PBEsol run on Rh2BaSi2 (P2_1/c, no. 14) finished: density of states within about 0.4 eV of the Fermi energy = 0.335 states/eV per atom